Q: What does PET-MAD-S 1.6 (machine-learned potential) give for a neutral missing Sn atom (next to 4 S and 2 Te) in HfSnS2Te2 (Cm) (36-atom cell, from the pure elements)?
A: The formation energy is 2.25 eV.